Simulation summary

When a surface Mo atom (bonded to 10 Mo, and to 2 C and Ru of the adsorbate; 0.2 Å above the adsorbate-free surface's top heavy atom) beside intact adsorbed RuCp2 on clean (110) surface of molybdenum (surface coverage 0.89 nm⁻²) is calculated with r2SCAN ΔSCF on r2SCAN+rVV10 geometries (remark: its lab check passed, but had no case like this; partly dissociated, with a bond stretched by over 18%), the core-level Mo 3d5/2 binding energy (from the Fermi level, calibrated to one measured line) is 228.11 eV, the core-level Mo 3d5/2 binding-energy shift (relative to the substrate's own line) is 0.21 eV, the initial-state part of the Mo 3d5/2 shift (relative to the substrate's own line) is 0.33 eV and the final-state (screening) part of the Mo 3d5/2 shift (relative to the substrate's own line) is -0.12 eV.